DFT results

formula & space group & system & method & DOS within ~0.2 eV of E_F [states/eV per atom] \\
\hline
InB3N3P & Amm2 & at 4 GPa & PBEsol & 0.332 \\